* CuGeAsTe in R3m: r2SCAN+rVV10 (remark: with most of the surface rearranged) particle elongation (Gibbs–Wulff construction) 1.27, equilibrium morphology flatness 1, fractional area of the dominant set of symmetry-equivalent faces on the Wulff polyhedron 60 %, average surface energy γ_avg of the Wulff particle 0.50 J m⁻², formation energy ΔE_f for a 5 nm crystallite 0.060 eV per atom, Wadell sphericity of the Wulff polyhedron 0.91
* ordered BeSn0.5Si0.5As2 in I-4: r2SCAN+rVV10 particle elongation (Gibbs–Wulff construction) 1.05, equilibrium morphology flatness 1, fractional area of the dominant set of symmetry-equivalent faces on the Wulff polyhedron 36 %, average surface energy γ_avg of the Wulff particle 1.085 J m⁻², formation energy ΔE_f for a 5 nm crystallite -0.089 eV per atom, Wadell sphericity of the Wulff polyhedron 0.96
* RbNpO3 in Pm-3m: r2SCAN+rVV10 particle elongation (Gibbs–Wulff construction) 1, equilibrium morphology flatness 1, average surface energy γ_avg of the Wulff particle 0.81 J m⁻², formation energy ΔE_f for a 5 nm crystallite -2.876 eV per atom
* Y2NiS in Cmcm: DFT-r2SCAN particle elongation (Gibbs–Wulff construction) 1.03, equilibrium morphology flatness 1.42, fractional area of the dominant set of symmetry-equivalent faces on the Wulff polyhedron 53 %, average surface energy γ_avg of the Wulff particle 0.898 J m⁻², formation energy ΔE_f for a 5 nm crystallite -1.157 eV per atom, Wadell sphericity of the Wulff polyhedron 0.84
* Fe8Al2Si in C2/m: DFT-r2SCAN particle elongation (Gibbs–Wulff construction) 1.02, equilibrium morphology flatness 1.05, fractional area of the dominant set of symmetry-equivalent faces on the Wulff polyhedron 22 %, average surface energy γ_avg of the Wulff particle 2.162 J m⁻², formation energy ΔE_f for a 5 nm crystallite 0.034 eV per atom, Wadell sphericity of the Wulff polyhedron 0.96
* UHfZr2C4 in R3m: DFT-r2SCAN particle elongation (Gibbs–Wulff construction) 1.01, equilibrium morphology flatness 1, average surface energy γ_avg of the Wulff particle 1.609 J m⁻², formation energy ΔE_f for a 5 nm crystallite -0.634 eV per atom
* BaLaCuS3 in Pnma: DFT-r2SCAN particle elongation (Gibbs–Wulff construction) 1, equilibrium morphology flatness 1.2, fractional area of the dominant set of symmetry-equivalent faces on the Wulff polyhedron 44 %, average surface energy γ_avg of the Wulff particle 0.545 J m⁻², formation energy ΔE_f for a 5 nm crystallite -1.887 eV per atom, Wadell sphericity of the Wulff polyhedron 0.89
* KCuTiTe3 in P2_1/m: r2SCAN+rVV10 particle elongation (Gibbs–Wulff construction) 1.05, equilibrium morphology flatness 1.04, fractional area of the dominant set of symmetry-equivalent faces on the Wulff polyhedron 27 %, average surface energy γ_avg of the Wulff particle 0.375 J m⁻², formation energy ΔE_f for a 5 nm crystallite -0.723 eV per atom, Wadell sphericity of the Wulff polyhedron 0.92
* Cu3Mn(IO3)6 in P-1: DFT-r2SCAN particle elongation (Gibbs–Wulff construction) 1.14, equilibrium morphology flatness 1.22, fractional area of the dominant set of symmetry-equivalent faces on the Wulff polyhedron 25 %, average surface energy γ_avg of the Wulff particle 0.31 J m⁻², Wadell sphericity of the Wulff polyhedron 0.893
* Ba3ZnNb2O9 in P-3m1: DFT-r2SCAN particle elongation (Gibbs–Wulff construction) 1, equilibrium morphology flatness 1.18, fractional area of the dominant set of symmetry-equivalent faces on the Wulff polyhedron 50 %, average surface energy γ_avg of the Wulff particle 0.98 J m⁻², formation energy ΔE_f for a 5 nm crystallite -2.908 eV per atom, Wadell sphericity of the Wulff polyhedron 0.94
* DyPt2In in P6_3/mmc: r2SCAN+rVV10 particle elongation (Gibbs–Wulff construction) 1, equilibrium morphology flatness 1.08, fractional area of the dominant set of symmetry-equivalent faces on the Wulff polyhedron 29 %, average surface energy γ_avg of the Wulff particle 1.58 J m⁻², formation energy ΔE_f for a 5 nm crystallite -0.846 eV per atom, Wadell sphericity of the Wulff polyhedron 0.97
* Zr5OsIr2 in Amm2: DFT-r2SCAN particle elongation (Gibbs–Wulff construction) 1, equilibrium morphology flatness 1.17, average surface energy γ_avg of the Wulff particle 1.869 J m⁻², formation energy ΔE_f for a 5 nm crystallite -0.401 eV per atom, Wadell sphericity of the Wulff polyhedron 0.97